Simulation summary

crystal; symmetry; system; theory; remark; result
HP3-silicon disulfide; -; -; HSEsol; -; calculated band gap 4.10 eV
orthorhombic CrMnV; Cmmm, No. 65; 1 + 1 superlattice; GGA-PBEsol; -; density of states within about 0.4 eV of the Fermi level 0.886 states/eV per atom
tetragonal Al2Cu4NbTi; P4/mmm, No. 123; 1 + 1 superlattice; WC; doubtful: it includes the strain energy of another functional's geometry; formation energy -0.16 eV per atom
2H-AlAuO2; P63/mmc, No. 194; -; r²SCAN; -; volume 10.8 Å³ per atom